TaMoN (P4/nmm), Pt substituting for Mo, 1 in 8 by DFT (PBEsol) => density of states within about 0.4 eV of the Fermi energy 0.370 states/eV per atom
VCrB2 (Amm2), molybdenum at the vanadium position (Mo_{V}), site fraction 1/7 by r2SCAN meta-GGA => cell length a 2.938 angstrom, cell parameter along the b axis 2.983 angstrom, cell length c 7.933 angstrom, avg. dopant–NN distance (7 neighbors) 2.256 angstrom, ΔV/V (per-atom volumes) 1.342 %
ordered Sr0.75Ca0.25S (P4/mmm), (110) facet, 5.9 Å thick film by r2SCAN meta-GGA => electron affinity 1.60 eV
GdRhSi (Pnma), (110) facet, 7.3 Å thick film by r2SCAN meta-GGA => vacuum work function 3.57 eV
CsRbMgCrH6 (P3m1) by LAK => atomic volume 17.0 Å^3/atom
RuCuAl3 (I4mm), neutral copper monovacancy (VCu), calculated in a cell of 25 atoms by r2SCAN meta-GGA => density of states within about 0.4 eV of the Fermi energy 0.227 states/eV per atom
Rh4NiZn (C2/m), (010) facet, 3.9 Å thick film by BLYP+SOC => vacuum work function 4.19 eV
CdSiPAs (Cc), (010) facet, 4.1 Å thick film by r2SCAN+D3(BJ) => calculated band gap 1.39 eV
ScNi4Cd (F-43m) by PBEsol+DMFT => largest persistent d-electron local moment in the paramagnet 0.103 μB, maximum equal-time d-shell moment 0.990 μB
TiCo2NiSi2 (Pmn21) by DFT (PBEsol) (remark: without LO-TO splitting) => highest phonon wavenumber at q = 0 (without LO–TO splitting) 466 cm⁻¹
SrLaPSe (R3m), neutral phosphorus monovacancy (VP), calculated in a cell of 28 atoms by HSE06 hybrid DFT (remark: doubtful) => highest spin magnetic moment among all atomic sites 0.012 μB
MgYAu4Zn2, (11-20)-oriented film, thickness: approx. 9 Å by DFT (PBEsol) => cell length a 7.760 angstrom, cell parameter along the b axis 8.613 angstrom, mean nearest-neighbor separation 2.720 angstrom, thickness t measured between outermost atomic centres 6.915 angstrom
IrPt4Pd3 (C2/m), neutral palladium antisite on the iridium site (PdIr), calculated in a cell of 32 atoms by DFT (PBEsol) => density of states within about 0.4 eV of the Fermi energy 1.486 states/eV per atom
GaS (R-3m), titanium at the gallium position (TiGa), 25% Ti-doped by HLE17 (remark: doubtful) => cell spin magnetic moment 1 μB, highest spin magnetic moment among all atomic sites 1.051 μB
ZrTi2N (Cmmm), neutral native zirconium interstitial (Zr_{i}), 36 atoms per supercell, pure elements as reference by TM (remark: doubtful: it includes the strain energy of another functional's geometry) => ΔEf 5.75 eV
Sc2Cu2Sn (Cmmm), (110) facet, 3.9 Å thick film by r2SCAN meta-GGA (remark: doubtful) => density of states within about 0.2 eV of the Fermi energy 0.985 states/eV per atom